Computed values

Cu12Sn3Sb (Pmm2), -1.5% biaxial strain in the (001) plane | PBE | V/N 14.6 A^3/atom
BaSrTi2O6 (P4mm, tetragonal) | PBE | frequency of the lowest Γ-point optical mode (negative values denote imaginary frequencies) -117.6 cm⁻¹ | mean high-frequency relative permittivity 5.975 | directionally averaged long-wavelength refractive index 2.444 [observed: Ba0.5Sr0.5TiO3 (alloy, Pm-3m): electronic permittivity = 5.43 (298 K, square of refractive index, film deposited at 25% OMR, refractive index squared), refractive index = 2.37 (film, at 600 nm, 298 K)]